{"formula": "Ni2In-type calcium hydride", "xc": "HSE06+SOC", "intrinsic carrier conc. (T = 900 K) [cm^-3]": 5.5e+15}
{"formula": "Sb3ZnZr5", "sg": "#193", "xc": "DFT-r2SCAN", "highest phonon energy ħω_max [meV]": 32}
{"formula": "Mg2N2Zn", "sg": "#12", "xc": "DFT-r2SCAN", "Froehlich coupling parameter of the electron polaron": 0.657, "e⁻ polaron binding energy [meV]": 43, "polaron-renormalized electron effective mass [mₑ]": 0.25, "averaged LO-phonon energy ELO [meV]": 65}
{"formula": "Ga2S3", "sg": "R-3m", "case": "electrons", "xc": "r2SCAN+SOC", "remark": "The undoped crystal's own electrons and holes change the coefficient by 10 μV/K or more up to 10¹⁸ per cm³ at 600 K and up to 10¹⁹ at 900 K, and the second set's often at heavier doping and lower temperature too. Those values hang on the gap, and on giving electrons and holes the same relaxation time. r2SCAN usually makes a gap too narrow. HSE06 gives these bands a gap of 1.01 eV", "maximum power factor divided by relaxation time at 300 K [×10¹⁰ W/(m K² s)]": 7.4, "maximum power factor divided by relaxation time at 600 K [×10¹⁰ W/(m K² s)]": 21, "maximum power factor divided by relaxation time at 900 K [×10¹⁰ W/(m K² s)]": 40}
{"formula": "copper(I) sulfate", "sg": "#70", "case": "p-type transport", "xc": "r2SCAN+SOC", "Seebeck coefficient (1e+18 cm⁻³ doping, 300 K) [μV/K]": 746, "Seebeck coefficient (1e+19 cm⁻³ doping, 300 K) [μV/K]": 547, "Seebeck coefficient (1e+20 cm⁻³ doping, 300 K) [μV/K]": 350, "Seebeck coefficient (1e+21 cm⁻³ doping, 300 K) [μV/K]": 157}
{"formula": "CoGaMnTa", "sg": "#216", "xc": "DFT-r2SCAN", "C11 [GPa]": 390, "C12 [GPa]": 156, "C44 [GPa]": 144}
{"formula": "CdAs2O6", "sg": "P-31m", "case": "at 300 K", "xc": "DFT-r2SCAN", "κL,a [W/mK]": 15, "phonon thermal conductivity along b [W/mK]": 15, "κL along c [W/mK]": 6.5}
{"formula": "Mg2SeBr2", "sg": "R-3m", "case": "at 300 K", "xc": "r2SCAN+rVV10", "median mean free path of heat-carrying phonons [nm]": 19, "median velocity of the phonons responsible for heat conduction [km/s]": 2.2, "median τ of heat-carrying phonons [ps]": 7.9}
{"formula": "Pd3Cu2Ag", "sg": "P4/mmm", "xc": "DFT-r2SCAN", "superconducting Tc for a Coulomb pseudopotential of 0.10 [K]": 0.00, "superconducting Tc for a Coulomb pseudopotential of 0.16 [K]": 0.00}
{"formula": "Cr2Mg3O12Si3 garnet", "xc": "r2SCAN+U", "Mg-projected mean phonon frequency [1/cm]": 222, "Cr-projected mean phonon frequency [1/cm]": 346, "Si-projected mean phonon frequency [1/cm]": 585, "O-projected mean phonon frequency [1/cm]": 507}
{"formula": "InLa3MnS7", "sg": "#173", "xc": "r2SCAN and HSE06", "frequency of the strongest IR mode [1/cm]": 181, "intensity of the strongest IR band [km/mol]": 1152, "total integrated IR intensity [km/mol]": 6031, "ωLO,max [1/cm]": 371}
{"formula": "Mg2MnAl3S8", "sg": "R-3m", "case": "at 300 K", "xc": "DFT-r2SCAN", "frequency below which phonons contribute 50% of κL in 100 nm grains [1/cm]": 81, "frequency below which phonons contribute 90% of κL in 100 nm grains [1/cm]": 227}
{"formula": "B3Ge", "sg": "#74", "case": "conduction electrons", "xc": "r2SCAN+SOC", "Seebeck coefficient (1e+18 cm⁻³ doping, 300 K) [μV/K]": -543, "Seebeck coefficient (1e+19 cm⁻³ doping, 300 K) [μV/K]": -346, "Seebeck coefficient (1e+20 cm⁻³ doping, 300 K) [μV/K]": -160, "Seebeck coefficient (1e+21 cm⁻³ doping, 300 K) [μV/K]": -31}
{"formula": "Ba2BiPZn", "sg": "#11", "case": "temperature: 300 K", "xc": "r2SCAN+rVV10", "median vg of heat-carrying phonons along the κ_max direction [km/s]": 1.2, "median phonon scattering time for heat-carrying modes in the direction of best heat conduction [ps]": 11}
{"formula": "GaAl(PO4)2", "sg": "C2", "xc": "DFT-r2SCAN", "ΔHf [eV atom⁻¹]": -2.58}
{"formula": "high-temperature cubic potassium perchlorate", "xc": "DFT-r2SCAN", "max. electronic part of the linear EO coefficient r [pm/V]": 0.57, "refractive index": 1.43, "experimental value": "KClO4 (Pnma): refractive index = 1.4717"}
{"formula": "Rb2CuTaSe4", "sg": "Fddd", "case": "at 300 K", "xc": "r2SCAN+rVV10", "κ_lat [W/mK]": 0.74, "lattice thermal conductivity κ_pure of isotopically pure material [W/mK]": 0.75, "lattice contribution to the thermal conductivity with 100 nm grains [W/mK]": 0.62, "thermal diffusivity α (lattice only) [mm²/s]": 0.57, "CV per unit volume [MJ/(m³ K)]": 1.31, "heat-capacity-weighted phonon–phonon linewidth in per cent of frequency": 4.2}
{"formula": "CaGe4O9", "sg": "#5", "xc": "DFT-r2SCAN", "constant-volume specific heat capacity at 298 K [J/g·K]": 0.524}
{"formula": "zinc oxysulfate", "sg": "#11", "case": "p-type transport", "xc": "HSE06+SOC", "Seebeck coefficient (1e+18 cm⁻³ doping, 900 K) [μV/K]": 746, "Seebeck coefficient (1e+19 cm⁻³ doping, 900 K) [μV/K]": 548, "Seebeck coefficient (1e+20 cm⁻³ doping, 900 K) [μV/K]": 350, "Seebeck coefficient (1e+21 cm⁻³ doping, 900 K) [μV/K]": 158}
{"formula": "HfNPZn", "sg": "#166", "case": "p-type transport", "xc": "HSE06+SOC", "maximum power factor divided by relaxation time at 300 K [×10¹⁰ W/(m K² s)]": 7.2, "maximum power factor divided by relaxation time at 600 K [×10¹⁰ W/(m K² s)]": 20, "maximum power factor divided by relaxation time at 900 K [×10¹⁰ W/(m K² s)]": 31}
{"formula": "barium zincate", "sg": "#63", "xc": "DFT-r2SCAN", "highest phonon frequency ω_max [1/cm]": 661, "highest zone-centre LO frequency [1/cm]": 661, "average phonon frequency [1/cm]": 245, "Debye temperature from the mean phonon frequency [K]": 470, "largest phonon band gap [1/cm]": 0, "energy of zero-point lattice vibrations [meV/atom]": 45.6}
{"formula": "MgCdTe2", "sg": "Pmc21", "xc": "r2SCAN and r2SCAN+rVV10", "remark": "signs depend on the cell's orientation", "linear electrooptic coefficient r33 (ionic term) [pm/V]": 0.51, "linear electrooptic coefficient r23 (ionic term) [pm/V]": -0.45, "linear electrooptic coefficient r51 (ionic term) [pm/V]": -0.36, "linear electrooptic coefficient r13 (ionic term) [pm/V]": -0.30, "linear electrooptic coefficient r42 (ionic term) [pm/V]": -0.20}
{"formula": "C8H8BF2LiN2O4", "sg": "#11", "case": "conduction electrons", "xc": "HSE06+SOC", "remark": "The electrons are so heavy that they may hop rather than move in bands, which the calculation assumes", "Seebeck coefficient (1e+18 cm⁻³ doping, 600 K) [μV/K]": -765, "Seebeck coefficient (1e+19 cm⁻³ doping, 600 K) [μV/K]": -567, "Seebeck coefficient (1e+20 cm⁻³ doping, 600 K) [μV/K]": -368, "Seebeck coefficient (1e+21 cm⁻³ doping, 600 K) [μV/K]": -159}
{"formula": "O24Sc7V9", "sg": "#1", "xc": "r2SCAN+U and HSE06", "ωLO,max [1/cm]": 738}